Simulation summary

beta-Si3N4, Hg replacing Si, spin magnetic moments of 1 and 0 μB in charge states -1 and -2, respectively by HSE06 (remark: from an extrapolated curve; such barriers missed their lab check, and real ones can be far lower) → ΔEb for hole capture, q = -2 (classical, from potential energy curves along the configuration coordinate) 0.53 eV
CH2C(O)CCHCHC adsorbed on Rh(211) by RPBE//rev-vdW-DF2 (remark: the same calculation in rev-vdW-DF2 missed its lab check) → reaction energy to form it from the gases CH4, H2O and H2 8.11 eV